Simulation summary

| compound | space group | case | functional | result |
|---|---|---|---|---|
| yttrium indium fluoride YInF6 | #123 | biaxial ε∥ = -0.75%, (110) plane | r2SCAN | cell volume per atom 19 A^3/atom |
| ordered In0.5Ga0.5AlO3 | #146 | R3 ordering, 88% unlike pairs | r2SCAN | formation enthalpy -2.6 eV per atom |
| Pd2Ni2SeSTe2 | P3m1 | - | PET-OMat-S (machine-learned potential) | formation enthalpy -0.2 eV per atom |
| RuPdIrSi6 | P3m1 | - | RPBE | density of electronic states g(E) within roughly 0.2 eV on either side of the Fermi level 0.380 states/eV per atom |